Simulation summary

zinc-blende gallium(III) antimonide (F-43m), V_Sb center, charge state +1; r²SCAN; mean QTAIM charge q(Ga) of 2 atoms 2.1 Å from the centre of the defect 0.21 e; atoms-in-molecules (AIM) charge of one gallium atom 3.1 Å from the defect's center 0.29 e; atoms-in-molecules (AIM) charge of one gallium atom 3.2 Å from the defect's center 0.31 e; mean QTAIM charge q(Sb) of 2 atoms 4.0 Å from the centre of the defect -0.28 e; mean QTAIM charge q(Sb) of 4 atoms 4.3 Å from the centre of the defect -0.32 e; mean QTAIM charge q(Sb) of 6 atoms 4.4 Å from the centre of the defect -0.31 e
orthorhombic rhodium monosilicide (Pnma), Ga_Rh center; r²SCAN; q_Bader(Ga) 0.42 e; μ(Ga) 0 μB; relaxation volume 4.3 Å3; shortest gallium-silicon distance 2.49 Å; shortest gallium-rhodium distance 2.70 Å
monoclinic zirconium(IV) oxide, F_i-Ga_Zr, charge 0, on the O site with 3 Zr at 2.05 to 2.16 Å, atom: Ga with 5 O at 1.91 to 2.34 Å, part of the defect; r²SCAN; ground-state Bader charge of Ga 1.97 e
TiN(111) slab capped by a complete layer of NH in place of the next N plane, Ga atom (in C2H6Ga; bonded to 2 C, and to 2 N of the surface) of the adsorbed product of the step N-H* + GaMe3 → N-GaMe2* + CH4, adsorbate coverage of 1.08 per nm²; r2SCAN on r2SCAN+rVV10 geometries (remark: an idealized termination; the product may have lower forms; the hole is probably overscreened in this small cell); Bader charge on core-ionised Ga, counting the hole's positive charge 1.66 e; Bader electron gain ΔN of the adsorbate in response to core ionization (overestimates the transferred charge) 0.55